First-principles data

Crystal  System  Functional  Remark  Quadrupole coupling C_Q of ¹⁷O [MHz]
low-density a-InGaZnO$_{4}$ model with ρ = 5.53 g·cm⁻³  O atom (bonded to 3 In at 2.04 to 2.16 Å), defect-free quenched configuration #7  HSE06 on r2SCAN geometries  such values missed their lab check; a learned potential made the glass  3.59